First-principles data

## rhombohedral AlBiO3
Meep, on r2SCAN with the gap of HSE06 results
efficiency of a flat lens's zone at 532 nm: 50.3 %

## Mg(SH)I (P63mc)
r²SCAN results
formation energy: -0.94 eV/atom